DFT results

DFT (r2SCAN) run on InGaZnO4 quenched into the amorphous state at 3 K ps⁻¹, Ga atom (bonded to 5 O; 3.88 Å from the defect) at an O vacancy (charge +2; the missing O was bonded to 1 In, 1 Ga and 2 Zn; nearest metals Zn at 2.2 Å, In at 2.5 Å, Ga at 2.7 Å, Zn at 3.0 Å and In at 3.5 Å) (remark: not checked against measurements; a learned potential made the glass; includes a lasting rearrangement of the glass; without the cell's charged background, about 0.2 eV higher per unit of positive charge; with the core hole its sign may differ) finished: initial-state Ga 1s binding energy relative to the average for gallium in the defect-free film = -0.33 eV, defect-induced initial-state shift in the Ga 1s binding energy of the same atom = 0.28 eV
rev-vdW-DF2 run on single Mo adatom on a free-standing pristine 1H-TaS2 monolayer (remark: not checked against measurements) finished: cross-layer diffusion barrier from the global-minimum site = 2.45 eV
B2GP-PLYP-D3(BJ)//ωB97X-D3(BJ) run on gas-phase dissociative electron attachment e⁻ + SnH3(vinyl) → SnH2(vinyl) + H⁻ (remark: not checked against measurements) finished: 0 K thermochemical limit for the reaction = 2.60 eV
r2SCAN+rVV10//rev-vdW-DF2 run on atomic Cl coadsorbed with a pre-existing O adlayer (20.5 atoms nm⁻²) on Al-terminated RuAl(100), 1.07 nm² cell (remark: the same calculation in rev-vdW-DF2 missed its lab check on clean surfaces; the surface itself rearranges; the layer rearranges into a lower form than its reference; may include a further rebuilding of the surface) finished: adsorption energy (negative values indicate binding) = -3.80 eV, change in E_ads with respect to the pristine surface (positive = less strongly bound) = 0.40 eV
rev-vdW-DF2 run on adsorbate-free anatase TiO2(101), ordered monolayer of the amine C10H6F17N (R-NH2 → RNH2*, R = 1H,1H,2H,2H-perfluorodecyl), 3.45 molecules per nm², 2 per cell finished: no. of gauche bonds in tails = 0 per cell, avg. no. of bonds to substrate = 1 per molecule, average N–Ti bond length (molecule–surface) = 2.31 Å
ωB97M(2)//ωB97M-V run on gas-phase reaction Pb(OiPr)4 → Pb(OH)(OiPr)3 + propene (remark: not checked against measurements) finished: one-step enthalpy of the transition state relative to the reactants at 298 K = 242.0 kJ mol⁻¹
r2SCAN with HSE06 band edges + a polaron self-interaction correction run on Zn2SnO4 (space group P4122), Sr on Sn's site, in the growth that favours it most, with chemical potentials relative to the elements of -5.67 eV for Sr and -3.41 eV for Sn (remark: not checked against measurements) finished: energy of formation for net charge -1 with the electron chemical potential at the VBM = 6.38 eV
CCSD(T)//ωB97X-D3(BJ) run on electron-impact fragmentation of BH(AsH3) gas into the anion BH⁻ and the cation AsH3⁺ (remark: not checked against measurements; a ground state's spin is unsure; a species has a lower, rearranged form; the neutral has a lower form) finished: 0 K thermochemical limit for the reaction = 9.77 eV
DD-RSH-CAM + a hydrogenic model with r2SCAN's band mass run on gamma-indium(II) selenide, point defect Br_{Se}, on the 3a site with 3 In neighbours at a mean 2.65 Å (remark: this method missed its lab check) finished: ε(1+/0) − E_v = 1.43 eV, E_c − ε(1+/0) = 0.02 eV
ωB97X-D3(BJ) run on gaseous Rh(EtCp)(CO)⁺, doublet, cation of: carbonyl(ethylcyclopentadienyl)rhodium finished: zero-point energy = 4.076 eV
transition-state theory on optB88-vdW//r2SCAN+rVV10 run on methylated amorphous SiO2 as a model for SiOCH, with 2.8 Si–CH3 nm⁻² and 1.4 OH nm⁻², reaction O-H* + SiMe2Cl2 → O-SiMe2Cl* + HCl (SiMe2Cl2 = dichlorodimethylsilane), 1.45 nm² cell, gas at 10 Pa (remark: r2SCAN+rVV10 missed its lab check on sticking probabilities; one patch of a glass that a learned potential made; the slab may have a lower form) finished: log10 of the net rate per site in s⁻¹ at 150 °C, ignoring competing reactions = -6.1, log10 of the net rate per site in s⁻¹ at 250 °C, ignoring competing reactions = -5.0, log10 of the net rate per site in s⁻¹ at 350 °C, ignoring competing reactions = -4.3, log10 of the net rate per site in s⁻¹ at 450 °C, ignoring competing reactions = -3.8
r2SCAN ΔSCF on r2SCAN+rVV10 geometries run on clean Ru(0001) surface, C atom (bonded to 3 H and Si; one of 3 alike) of intact adsorbed SiMe3(OEt), coverage 0.99 per nm² (remark: its lab check passed, but had no case like this; at best metastable, as a reacted form is lower; the hole is probably overscreened in this small cell; a charge-transfer final state, so the main line may lie higher) finished: BE(C 1s) relative to the Fermi edge with single-line experimental calibration = 285.17 eV